isolated system of one neutral tin atom and one neutral lutetium atom, lowest electronic state found, head-on collision, by centre-of-mass energy; scalar-relativistic Hartree-Fock (remark: not checked against measurements); distance of closest approach (at 1000 eV) 0.732 Å; distance of closest approach (at 3000 eV) 0.538 Å
alpha-Al2O3, C(i), net spin 0 μB at charge +2 and 1 μB at charge +1, in a metastable form at charge +2; DFT (r2SCAN) (remark: the same atoms are lower as another defect; one charge is never the lowest (negative U); this method missed its lab check); transition level above valence band (+2/+1) 3.13 eV; transition level below conduction band (+2/+1) 4.02 eV
cubic Y2O3, Na(i), in the lowest form on its migration path; DFT (PBEsol) (remark: a rival form or path lies close; not checked against measurements); relaxation volume (charge +1, Fermi level at the valence band top) 7.0 Å³; relaxation volume (charge +1, Fermi level at the conduction band bottom) 11.1 Å³
N_Se defect in freestanding single-layer 2H-WSe2 at −2% biaxial strain; hybrid DFT (HSE06) (remark: such sites, shapes and spins missed their lab check); net spin moment (charge +1) 0.0 μB; distance from the N atom to its nearest neighbour, W (charge +1) 1.96 Å; Bader charge of the N atom (charge +1) -1.26 e; net spin moment (charge 0) 1 μB; distance from the N atom to its nearest neighbour, W (charge 0) 1.99 Å; Bader charge of the N atom (charge 0) -1.26 e
free-standing ZrO2 slab (parent phase: tetragonal P42/nmc, orientation: (110), cation layers: 5), indexed on a 3.6 × 3.6 × 5.2 Å cell, bare, held to its symmetry; HSE06 on r²SCAN+rVV10 geometries (remark: not checked against measurements; keeps its phase only while its symmetry is held; the k-mesh can miss a band edge); electron affinity (from the bulk band edge, mean of both faces) 3.14 eV
gas-phase ion-pair formation e⁻ + BMe2(O2CH) → BMe2⁺ + O2CH⁻ + e⁻; r²SCAN-D4//ωB97X-D3(BJ) (remark: not checked against measurements); thermochemical threshold energy at 0 K 8.15 eV
ZnO, H(i)–H(i) pair, charge 0, C3v symmetry, local vibrational mode: the highest of 3, mainly a stretch of H-H; DFT (r2SCAN); harmonic wavenumber 4285 cm-1; harmonic wavenumber (D in place of H at both of the defect's H) 3032 cm-1
hydroxylated α-cristobalite SiO2(101) (single silanols, 4.9 OH/nm²), Zr atom (in C7H11NZr; bonded to N and 5 C, and to 2 O of the surface) of the adsorbed product of the step O-Zr(C5H5)(NMe2)2* + H → O-Zr(C5H5)(NMe2)* + HNMe2 (earlier: ZrCp(NMe2)3 binds at O-H and loses NMe2 as HNMe2), coverage 0.61 per nm²; r²SCAN ΔSCF on r²SCAN+rVV10 geometries (remark: not checked against measurements; the product may have lower forms; about the mean of a spin-split line; less sure for a transition metal in a compound); core-level Zr 3d5/2 binding-energy shift (relative to Zr bonded to 3 N and 5 C in gaseous ZrCp(NMe2)3) 0.19 eV; initial-state part of the Zr 3d5/2 shift (relative to Zr bonded to 3 N and 5 C in gaseous ZrCp(NMe2)3) 0.53 eV; final-state (screening) part of the Zr 3d5/2 shift (relative to Zr bonded to 3 N and 5 C in gaseous ZrCp(NMe2)3) -0.34 eV
bare monoclinic HfO2(-111), surface Hf atom (bonded to 6 O, and to F of the adsorbate; 1.3 Å below the adsorbate-free surface's top heavy atom; one of 2 alike) beside reacted SiF4 (split into F3Si (on Hf and O) and F (on Hf)), coverage 0.76 per nm²; r²SCAN+rVV10 (remark: other products may be lower); shortest bond length Hf-O 2.04 Å; longest bond length Hf-O 2.23 Å; bond length Hf-F (to the adsorbate) 2.03 Å
oxygen vacancy occupied by one hydrogen atom in low-density amorphous InGaZnO4 (ρ = 5.24 g/cm³), mean over sites; HISS + transition-state theory with r²SCAN prefactors (remark: a learned potential made the glass; not checked against measurements); log10 of the lowest-barrier hop's rate per second (charge +1, from H on metal to a hydroxyl, at 100 °C) -6.7; log10 of the lowest-barrier hop's rate per second (charge +1, from H on metal to a hydroxyl, at 250 °C) -1.0; log10 of the lowest-barrier hop's rate per second (charge +1, from H on metal to a hydroxyl, at 400 °C) 2.2
Pt2Si (#139), 0.2 at.% excess Pt; PBEsol + transition-state theory with r²SCAN vibrations (remark: the same calculation in r2SCAN missed its lab check on diffusion in compounds; a lower path may exist); Arrhenius activation energy at 300 °C of the net-transport (not tracer) diffusivity of whole formula units (along c) 3.19 eV; log10 of the net-transport (not tracer) diffusivity of whole formula units in cm²/s at 100 °C (along c) -44.3; log10 of the net-transport (not tracer) diffusivity of whole formula units in cm²/s at 300 °C (along c) -29.3; log10 of the net-transport (not tracer) diffusivity of whole formula units in cm²/s at 400 °C (along c) -25.1
rutile TiO2 codoped with 1 Al_Ti and 1 Ta_Ti per 8 f.u., lowest arrangement found, (101) film clamped to the lattice of IrO2, space group P1; r²SCAN+rVV10 (remark: not checked against measurements; for one orientation of the dopants); largest displacement of O from its ideal site 0.08 Å
wurtzite AlN with Mg on 4.17% of the cation sites and Si on 4.17% of the cation sites, stress-free, one quasi-random Al44Mg2Si2N48 cell; DFT (PBEsol) (remark: the same calculation in r2SCAN+rVV10 missed its lab check); electromechanical coupling kt² 7.6 %
amorphous oxide with a metal composition of In:Ga:Zn = 10:1:1, In atom (neighbours O at 2.04, 2.05 and 2.09 Å; nearest metal Ga at 3.31 Å; 1.66 Å from the defect) with the most spin in its sphere at an O vacancy (charge +1; the missing O was bonded to 3 In; nearest metals In at 1.7 Å, In at 2.2 Å, In at 2.3 Å, In at 3.2 Å and In at 3.6 Å); DFT (r2SCAN) (remark: a learned potential made the glass; this form is never the stable one in HSE06); net s spin on the atom (in its PAW sphere) 0.110 electrons; net p spin on the atom (in its PAW sphere) 0.097 electrons; net d spin on the atom (in its PAW sphere) 0.002 electrons
gas-phase reaction Zr(NHMe)(NMe2)3 → Zr(NMe2)3 + NHMe; a collision-limit estimate on ωB97M-V//PBE0-D3(BJ) (remark: not checked against measurements); log10 of an upper bound on the high-pressure rate constant in s⁻¹ (200 °C) -24.3; log10 of an upper bound on the high-pressure rate constant in s⁻¹ (300 °C) -16.8; log10 of an upper bound on the high-pressure rate constant in s⁻¹ (400 °C) -11.6
gas-phase reaction NH2Br → NH2 + Br; PBE0-D3(BJ); N-Br distance to the leaving ligand in the reactant 1.885 Å; total Wiberg-Mayer bond order to the leaving ligand 1.00; relaxed force constant of the bond that breaks 278 N/m; Bader charge on the leaving ligand in the reactant 0.09 e; electronic dissociation energy to unrelaxed fragments 239 kJ/mol